First-principles data

According to PET-MAD-S 1.6 (machine-learned potential), Fr2PdH6 in Fm-3m, cubic (at 4 gigapascals) has an average volume per atom of 18.6 Å3/atom.

According to hybrid DFT (HSE06), La2NiIr in Cm, monoclinic has a mean density of states in a window of roughly ±0.4 eV centred on E_F of 0.756 states/eV per atom, a maximum zone-centre phonon frequency ω_max of the modelled cell of 264.1 cm-1 and an alloy formation enthalpy from the R-3m parent compounds LaIr and LaNi of -32.68 meV per atom.

At the PET-OMat-S (machine-learned potential) level, In3Al2N4As in R3m shows an isotropic shear modulus μ (Hill approximation) of 44.99 GPa, a Young's modulus (Voigt–Reuss–Hill average) of 118.6 GPa, an elastic stiffness coefficient c11 of 169.6 GPa, an elastic stiffness coefficient c12 of 78.02 GPa, an elastic stiffness coefficient c13 of 64.91 GPa and an elastic stiffness coefficient c33 of 227.5 GPa.

According to r²SCAN+rVV10, NiSbSe in Pmn21, orthorhombic (remark: doubtful: it includes the strain energy of another functional's geometry) has a heat of formation of -0.34 eV atom⁻¹.